First-principles data

[PBEsol] ordered Hg0.25Mg0.5Zn0.25S0.5Te0.5 in P1: theoretical band gap = 0.21 eV
[HSE06@PBE] KInTe2 in I4/mcm, (101) surface, 8.5 Å film: ionization potential = 5.23 eV
[PBE] Sc16Al15Au in Fm-3m: density of states within about 0.4 eV of the Fermi level = 0.583 states/eV per atom
[r2SCAN+D3(BJ)] gamma-GaSe in R3m, two-dimensional structure, 3-layer: ionization potential = 5.58 eV [lab value: GaSe (phase not stated): ionisation energy 5.4 eV]
[PBEsol] ordered Sc0.75Al0.25N (11-20) in R-3m, film thickness 7.8 Å: electron affinity = 3.24 eV
[PBE0@PBE] hexagonal La2O3 in P-3m1, neutral O vacancy (V_O) (6-fold site), 30-site supercell: theoretical widest gap near the Fermi level = 4.070 eV, theoretical gap between filled and empty levels = 1.882 eV [lab value: undoped La2O3 (P-3m1): band gap 6.0 eV (approximate)]
[PBE] CrWB2 (010) in Amm2, film thickness 6.1 Å (remark: doubtful): density of states within about 0.2 eV of the Fermi level = 0.750 states/eV per atom
[PBE] CdTe in C2, substitutional Al impurity at the Cd site (Al_Cd) (site 2 of 2), -1.5% biaxial strain in the (10-10) plane, 1/12 doping (remark: doubtful): lattice constant a = 8.136 Å
[PBEsol] Ag6InSn in P4/mmm, neutral In on the Sn site (In_Sn), supercell size: 32 atoms, reference: pure elements: defect formation energy = -0.18 eV
[PBE] GaBBi2 in P3m1, neutral B vacancy, 36-atom cell: mean outward shift of the defect site's first shell of neighbours = -0.128 Å, largest shift of a host atom = 0.541 Å
[PET-OMat-S (machine-learned potential)] Si2CGe in P3m1, neutral Ge vacancy (V_Ge), supercell size: 36 atoms, reference: pure elements: defect formation energy = -0.94 eV
[PBEsol] ZrNCl, substitutional Br impurity at the Cl site (Br_Cl) in a sheet, sublattice concentration 1/8: theoretical widest gap near the Fermi level = 1.867 eV, theoretical gap between filled and empty levels = 1.867 eV
[PBE] FeCoNi in I4mm: density of states within about 0.2 eV of the Fermi level = 1.133 states/eV per atom, mean Fermi velocity = 2.563 10⁵ m/s, spin polarisation near the Fermi level = -70.48 %, largest spin moment on one atom = 2.614 μB
[PBEsol] TiAsTe in Immm (remark: doubtful): density of states within about 0.2 eV of the Fermi level = 0.145 states/eV per atom
[PBE] MoSBr in F-43m, neutral Br vacancy (V_Br), 24-site supercell: mean outward shift of the defect site's first shell of neighbours = 0.047 Å, largest shift of a host atom = 0.089 Å
[r2SCAN+D3(BJ)] WSSe in P-3m1, substitutional Br impurity at the Se site (Br_Se), sublattice concentration 1/8: lattice constant a = 3.223 Å, lattice constant c = 12.85 Å, mean distance from the doped site to its 3 nearest neighbours = 2.645 Å, change in volume per atom = 0.175 %
[HSE06] Al2AsBi in R3m: theoretical smallest direct gap = 0.338 eV
[HSE06@PBE] Rb5H4Cl in I4/mmm, (001) surface, 12.4 Å film: electron affinity = 0.72 eV
[PW91] Tl2CdGeTe4 (100) in I-42m, film thickness 4.2 Å: ionization potential = 4.94 eV
[WC] PtPdSi2 (010) in Pmc21, film thickness 18.0 Å: theoretical band gap = 0.00 eV
[PBE] La5YO9 in Cm, neutral interstitial Li atom (Li_i), supercell size: 30 atoms, reference: pure elements (remark: doubtful: it includes the strain energy of another functional's geometry): defect formation energy = 2.12 eV
[LDA] AlAs, (10-10) film, about 14 Å thick, with P for the outermost As: ionization potential = 5.63 eV
[PBE+D3(BJ)] Bi2Sb4Te9 in C2/m: lattice constant a = 20.17 Å, lattice constant b = 4.309 Å, lattice constant c = 14.13 Å, density = 7.056 g/cm³, mean distance to the nearest neighbour = 3.039 Å, β of the conventional cell = 128.1 °
[r2SCAN] PtNiZn2 (110) in Pmmm, film thickness 4.3 Å (remark: doubtful): density of states within about 0.2 eV of the Fermi level = 0.421 states/eV per atom